Computed values

We ran GGA-PBEsol on monoclinic Ga<sub>3</sub>As<sub>2</sub>Sb (Cm) and found that its calculated E<sub>gap</sub> (HOMO-LUMO) is 0.060 eV.
We ran GGA-PBE on a neutral native Si interstitial in rhombohedral ordered Ge<sub>0.6</sub>Si<sub>0.4</sub> (R-3m) (periodic cell with 30 atoms) and found that its calculated E<sub>gap</sub> (HOMO-LUMO) is 0.000 eV.
When an In-for-Si substitution in C40 moly disilicide (1 in every 18 substituted) is calculated with r²SCAN, the calculated E<sub>gap</sub> (HOMO-LUMO) is 0.000 eV.
When a Cd-for-Y substitution in zircon-type yttrium vanadate (Cd doping level: 25%) is calculated with PBE0, the calculated E<sub>gap</sub> (HOMO-LUMO) is 0.000 eV and the largest on-site spin moment is 0.138 μB.
When a neutral As interstitial in Ga10AlInP10As2 (P1) (24-atom cell) is calculated with GGA-PBE, the calculated E<sub>gap</sub> (HOMO-LUMO) is 0.000 eV.
When a substitutional As dopant in trigonal Te (tellurium) (P3<sub>1</sub>21) (1 in every 27 substituted) is calculated with GGA-PBE, the calculated E<sub>gap</sub> (HOMO-LUMO) is 0.000 eV.
We ran r²SCAN on a C-for-Se substitution in tetragonal HfSiSe (hafnium silicon selenide) (P4/nmm) (-1% biaxial strain in the (001) plane, 1/16 doping) and found that its calculated E<sub>gap</sub> (HOMO-LUMO) is 0.000 eV.
We ran PBE+D3(BJ) on an As-for-S substitution (site 3 of 3) in trigonal ordered MoS<sub>0.75</sub>Se<sub>1.25</sub> (P3m1) (1 in every 9 substituted) and found that its calculated E<sub>gap</sub> (HOMO-LUMO) is 0.000 eV.